Calculated properties

1. structural model 3 of SiO2 on (001)-oriented Si, Si atom (bonded to 3 O at 1.63 to 1.64 Å and 1 Si at 2.32 Å; bonded to the added O; 0.3 Å into the Si from the interface) at a regular Si-Si bond with added O (charge 0; 1.5 Å into the Si from the interface) in a stack: PBEsol ΔSCF on HSE06 geometries (remark: atoms' shifts narrowly missed their lab check; one small model of the interface; the frozen core made Si's shifts 12% too large in test molecules) XPS binding-energy shift of Si 2p from the same atom's defect-free value 0.92 eV, ΔEB^initial(Si 2p) vs. the same atom without the defect 0.43 eV, final-state (screening) contribution to the Si 2p binding energy shift relative to the same atom in the defect-free structure 0.49 eV
2. 4H-SiC(11-20) with an overlayer of SiO2, Si atom (bonded to 2 O at 1.64 Å, 1 C at 2.01 Å and 1 Si at 2.48 Å; 1.6 Å from the defect's centre; 1.3 Å into the amorphous SiO2 from the interface) at an O vacancy (charge 0; 1.7 Å into the amorphous SiO2 from the interface) in a stack: PBEsol ΔSCF on HSE06 geometries (remark: atoms' shifts narrowly missed their lab check; one small model of the interface; the frozen core made Si's shifts 12% too large in test molecules; includes this model's interface dipole) ΔBE(Si 2p) vs. the interior average of defect-free 4H-SiC 1.07 eV, initial-state contribution to the Si 2p core-level shift relative to the mean line position inside defect-free 4H-SiC 0.83 eV, screening term in ΔEB(Si 2p), with the mean line inside the defect-free 4H-SiC taken as zero 0.24 eV